First-principles data

compound  case  theory  remark  ¹⁷O quadrupolar coupling constant C_Q [MHz]
In-Ga-Zn oxide (amorphous, 1:4:1 metal atomic ratio)  O atom (bonded to 3 Ga; 2.29 Å from the defect) at an O vacancy (charge 0; the missing O was bonded to 1 In and 3 Ga; nearest metals Ga at 1.5 Å, Ga at 2.0 Å, Ga at 2.4 Å, In at 2.5 Å and Ga at 3.2 Å)  LAK on r²SCAN geometries  such values missed their lab check; a learned potential made the glass  4.13